Calculated properties

Formula; Space group; Case; Theory; Remark; Result
H in-diffusion at Ru(10-15) (stepped surface); -; H coverage 9.9 nm⁻² (10 per cell), least strongly bound atom, lowest-energy subsurface site at depth ≤ 2.15 Å → lowest-energy site at depth 2.15–4.3 Å, others stay on the surface; BEEF-vdW on rescaled rev-vdW-DF2 geometries; not checked against measurements; overall energy barrier without zero-point correction 0.63 eV
tantalum(III) nitride; P-6m2, hexagonal; freestanding 0.72 nm thick membrane with (0001) surface orientation, made, 5 atomic layers, Ta-terminated on both sides, ordered H adlayer of 6.7 atoms/nm² on the top surface, T = 300 K, transport along [1-100]; RPBE on rescaled r²SCAN geometries; "not checked against measurements; functionals differ widely on its moments"; "ballistic conductance per unit width at E − E_F = -0.2 eV 6.49 G₀/nm; ballistic conductance per unit width at E − E_F = -0.1 eV 5.66 G₀/nm; ballistic conductance per unit width at E − E_F = +0.1 eV 3.82 G₀/nm; ballistic conductance per unit width at E − E_F = +0.2 eV 3.23 G₀/nm"
a-InGaZnO (In:Ga:Zn = 2:1:1); -; hydroxyl's O at interstitial H (charge +1); r2SCAN; "such values missed their lab check; a learned potential made the glass; some sites aren't minima in HSE06; some sites include a lasting rearrangement of the glass"; "average magnitude of C_Q = e²qQ/h for ¹⁷O across 33 sites 5.31 MHz; unsigned ¹⁷O QCC (C_Q), min. over 33 sites 2.90 MHz; largest absolute ¹⁷O NQCC (C_Q) of 33 oxygen sites 7.36 MHz; 1σ width of the distribution of oxygen-17 quadrupolar coupling (C_Q) magnitudes over 33 sites 1.06 MHz; average magnitude of C_Q = e²qQ/h for ¹⁷O over the 7 sites with a bonding environment of 2 In and 1 Zn 5.14 MHz; magnitude of the ¹⁷O quadrupole coupling constant C_Q (e²qQ/h), mean of 8 sites bonded to 3 In 5.70 MHz"
3C-SiC; F-43m; B on C's site next to B on C's site, 3C polytype, charge -1, spin 1/2, about C2v symmetry, nucleus: Si with 2 C at 1.88 Å and 2 B at 1.96 to 1.97 Å, 1.96 Å from the atom with the most spin; r²SCAN on HSE06 geometries; -; atomic spin population (Voronoi partitioning) 0.100 electrons
Cu substituting for Sc at the coincidence interface of Al3Sc(111) with Si-terminated 3C-SiC(111); -; one solute atom per 1.16 nm², matched at 4:13 surface cells, rotated by 13.9°, SiC strained by 4.1% and 4.1%; r2SCAN; "this method missed its lab check; an idealized interface, with no sites tried inside the SiC; the conductor would break within itself first"; "Δ(2γ_int) per solute atom in the Rice-Wang model, solute on the Al3Sc fracture surface (negative = embrittling) 0.84 eV; change in interfacial work of separation ΔW_sep per area, solute on the Al3Sc side after fracture 0.12 J/m2"
Cu2O(111) from a bare start, with 7.3 O per nm² substituted, each by 2 Cl; -; 1.24 nm² supercell; RPBE//r²SCAN+rVV10; a rebuilt layer, which a real surface needn't reach; modification-induced vacuum level shift, measured against the potential deep inside the slab 1.34 eV
Y-doped antipolar orthorhombic Pbca Hf0.5Zr0.5O2 with 12.5% Y on the cation sites and 3.12% charge-compensating O vacancies on the O sites; -; polar-phase (111) in-plane lattice, ε_∥ = +2%, this phase in its lowest-energy epitaxial orientation, single quasirandom Hf14Zr14Y4O62 supercell; HSE06 on r²SCAN+rVV10 geometries; not checked against measurements; calculated band gap E_g (counting any defect levels) 5.37 eV
Ta-doped ZnO (P63mc, 6.25% of Zn sites substituted, 2.6×10²¹ cm⁻³); -; periodic array of neutral dopants, undoped r2SCAN lattice, site symmetry 1, no SOC; HSE06 on r²SCAN geometries; "not checked against measurements; the host is distorted throughout the cell; another form is close in energy, and other methods may prefer it; its carriers are neither clearly free nor bound"; "calculated mean in-gap impurity-band position ⟨E_IB⟩ − E_VBM 2.18 eV; calculated offset from the valence band maximum to the bottom of the in-gap dopant band 1.32 eV; calculated top of the impurity band in the band gap, measured from the valence band maximum 2.47 eV; fractional occupation of the impurity band in the band gap 100 %; percentage tantalum character of the dopant-induced band in the gap 4 %; projection of the in-gap impurity band onto the atoms adjacent to Ta 2 %"